Simulation summary

Q: What does HSE06 give for Ga2CdTi [P4/mmm]?
A: The N(E) within ~0.2 eV of E_F is 0.279 states/eV per atom, the mean Fermi velocity ⟨v_F⟩ is 7.012 10⁵ m/s, the polycrystalline shear modulus in the Voigt-Reuss-Hill approximation is 53.09 GPa, the aggregate Young's modulus Y (VRH) is 135.6 GPa, the second-order elastic constant C11 is 176.0 GPa and the second-order elastic constant C12 is 63.45 GPa.

Task: estimate the HSE06 result for SrPdAuSi2 [I-4m2].
Answer: N(E) within ~0.2 eV of E_F 0.339 states/eV per atom, polycrystalline shear modulus in the Voigt-Reuss-Hill approximation 45.40 GPa, aggregate Young's modulus Y (VRH) 118.2 GPa, second-order elastic constant C11 164.3 GPa, second-order elastic constant C12 45.36 GPa and second-order elastic constant C13 78.03 GPa

Task: estimate the r2SCAN result for V2HfC3 [P-3m1].
Answer: N(E) within ~0.2 eV of E_F 0.359 states/eV per atom, isotropically averaged Drude plasma energy 3.815 eV, basal-plane Drude plasma energy ħω_p 3.950 eV, Drude plasma energy ħω_p along the c axis 3.529 eV, product of resistivity and electron mean free path, averaged over directions 15.11 10⁻¹⁶ Ω m² and basal-plane resistivity scaling figure of merit (ρ_0λ) 14.00 10⁻¹⁶ Ω m²

Task: estimate the r2SCAN result for ordered Ta0.8Nb0.2 [R-3m].
Answer: N(E) within ~0.2 eV of E_F 1.282 states/eV per atom

Task: estimate the SCAN result for YZrNb2Ge2 [P4mm].
Answer: N(E) within ~0.2 eV of E_F 0.695 states/eV per atom

Task: estimate the HSE06 result for Pd2AgIn4Sr [Immm].
Answer: N(E) within ~0.2 eV of E_F 0.319 states/eV per atom, polycrystalline shear modulus in the Voigt-Reuss-Hill approximation 28.17 GPa, aggregate Young's modulus Y (VRH) 73.88 GPa, Poisson's ratio (Voigt–Reuss–Hill average) 0.311, v_L (polycrystal) 3.584 km s⁻¹ and S-wave velocity of the polycrystalline material 1.877 km s⁻¹

Task: estimate the HSE12 result for kotulskite (PdTe) [P63/mmc].
Answer: N(E) within ~0.2 eV of E_F 0.371 states/eV per atom and mean Fermi velocity ⟨v_F⟩ 7.184 10⁵ m/s

Task: estimate the LDA (VWN) result for ZnBaGe [P-6m2].
Answer: N(E) within ~0.2 eV of E_F 0.519 states/eV per atom and mean Fermi velocity ⟨v_F⟩ 2.070 10⁵ m/s

Q: What does r2SCAN give for Al3CdLa3Ge2 [P-62m]?
A: The N(E) within ~0.2 eV of E_F is 0.333 states/eV per atom.

Task: estimate the HSE06 result for Zn2Ni6N [P4/mmm].
Answer: N(E) within ~0.2 eV of E_F 0.341 states/eV per atom

Task: estimate the PBEsol+SOC result for NiCu2W [P4/mmm] (constrained to the WRu2Ni lattice).
Answer: N(E) within ~0.2 eV of E_F 1.372 states/eV per atom, largest on-site spin moment 0.754 Bohr magnetons and largest orbital moment magnitude on any atom 0.130 Bohr magnetons

As measured, TiN (Fm-3m) has a plasma energy of 7 eV.
Task: estimate the MS-PBEl result for rock salt titanium mononitride.
Answer: N(E) within ~0.2 eV of E_F 0.407 states/eV per atom, mean Fermi velocity ⟨v_F⟩ 7.333 10⁵ m/s, isotropically averaged Drude plasma energy 7.878 eV and product of resistivity and electron mean free path, averaged over directions 6.049 10⁻¹⁶ Ω m²

Q: What does optB86b-vdW give for NbTiGe [I4/mmm]?
A: The N(E) within ~0.2 eV of E_F is 0.559 states/eV per atom.

Task: estimate the r²SCAN+SOC result for famatinite Cu3SbS4 [I-42m] (+0.8% biaxial strain in the (100) plane).
Answer: N(E) within ~0.2 eV of E_F 0.154 states/eV per atom, total energy per atom referenced to zero strain 0.617 meV atom⁻¹ and half-trace of the in-plane stress tensor (compression negative) 0.673 GPa

Q: What does HSEsol give for Hf4ZnSnN2 [P-6m2]?
A: The N(E) within ~0.2 eV of E_F is 0.272 states/eV per atom.

Q: What does optB88-vdW give for TaNbS3Te [P3m1] (constrained to the NbVS3Te lattice)?
A: The N(E) within ~0.2 eV of E_F is 0.998 states/eV per atom.